Calculated properties

K2Li3AgV2O8 in P-4, No. 81; PBEsol+U (remark: doubtful: it includes the strain energy of another functional's geometry); mixing enthalpy with respect to I-42m KAg2VO4 and I-42m KLi2VO4 -4.714 meV/atom